When a strontium atom occupying an yttrium lattice site in YFeC (P4_2/mmc) (1/8 substitution) is calculated with r2SCAN meta-GGA (remark: doubtful), the net spin magnetisation per cell is 14.52 μB.